Relaxed structures from a DFT study of the aqueous cleavage of the Si-H bond of SiH(OH)2-H by OH⁻; 3 further explicit waters

They can include metastable forms and fragments. Learned potentials proposed many of the starting structures.

The reactants' complex (11 H, 6 O and 1 Si atoms, charge -1, singlet), relaxed in B3LYP-D4 in a continuum of water:
18
pbc="F F F"
O 1.671 -0.141 -0.201
Si 1.576 1.019 0.899
O 0.599 0.646 2.199
H 1.052 2.284 0.289
O 0.412 -2.395 0.311
O -2.221 0.724 -0.892
O 0.063 0.121 -2.233
O -1.602 -0.797 1.358
H 0.4 0.831 -2.799
H 2.883 1.345 1.545
H -0.247 0.184 1.971
H 0.937 -1.559 0.098
H -2.187 1.665 -0.662
H -1.395 0.561 -1.421
H 0.727 0.045 -1.468
H 0.218 -2.8 -0.547
H -0.996 -1.473 0.97
H -1.889 -0.259 0.582

The products' complex (11 H, 6 O and 1 Si atoms, charge -1, singlet), relaxed in B3LYP-D4 in a continuum of water:
18
pbc="F F F"
O 1.633 -1.166 1.16
Si 0.085 -0.868 1.677
O 0.022 0.683 2.311
H 0.178 2.516 -1.119
O 2.172 -0.37 -1.423
O -0.372 -1.134 -1.957
O -2.788 0.921 0.096
O -1.036 -0.999 0.559
H 1.882 -0.838 0.26
H -0.074 -1.809 2.817
H 0.706 0.908 2.959
H 0.053 1.859 -0.755
H -0.918 -0.478 -2.416
H 1.255 -0.592 -1.736
H 2.235 0.594 -1.495
H -2.112 0.203 0.295
H -0.657 -1.085 -0.984
H -2.262 1.656 -0.25

An intermediate (11 H, 6 O and 1 Si atoms, charge -1, singlet), relaxed in B3LYP-D4 in a continuum of water:
18
pbc="F F F"
O 1.065 -1.138 -0.329
Si -0.58 -0.672 -0.055
O -1.319 0.493 -1.107
H -0.086 0.472 0.814
O -0.283 -1.09 3.775
O 0.272 2.56 -1.868
O 2.571 1.019 -1.267
O -1.448 -1.287 1.311
H 1.147 -1.907 -0.914
H -1.092 -1.828 -0.933
H -1.766 0.09 -1.868
H 0.419 -0.434 3.661
H 0.126 3.29 -1.249
H -0.354 1.846 -1.577
H 1.841 1.637 -1.492
H 2.099 0.228 -0.919
H -0.705 -1.157 2.881
H -1.908 -2.122 1.133

An intermediate (11 H, 6 O and 1 Si atoms, charge -1, singlet), relaxed in B3LYP-D4 in a continuum of water:
18
pbc="F F F"
O -0.771 0.351 -2.102
Si -1.852 -0.224 -1.009
O -2.082 0.834 0.225
H 1.871 0.212 1.031
O -1.422 -1.709 -0.457
O 1.822 0.327 -1.428
O 0.075 1.843 1.45
O 0.573 -1.859 1.327
H 0.201 0.333 -1.87
H -3.139 -0.373 -1.705
H -1.283 1.231 0.675
H -0.692 -1.776 0.221
H 1.864 0.269 -0.416
H 2.269 -0.476 -1.739
H 0.834 1.19 1.282
H 0.37 2.673 1.045
H 0.245 -1.838 2.239
H 1.117 -1.007 1.23
